First-principles data

With HSE06 ΔSCF on r2SCAN geometries, we obtain for Sr on La's site next to a vacancy of O in hexagonal La2O3 (P-3m1) (charge -1, on the O site with 6 La at 2.73 Å, atom: Sr with 6 O at 2.42 to 2.88 Å, part of the defect) (remark: such values missed their lab check, which had only other elements) a core-level Sr 3d binding-energy shift (relative to Sr on La's site at charge -1) of -0.41 eV.